formula, symmetry, method, result
quadruple perovskite LaCu3Fe4O12, -, r2SCAN+U, density 6.04 g/cm³; energy above competing phases -3 meV/atom
RbPdCl3, Pm-3m, r2SCAN+rVV10, volume 24.0 Å³/atom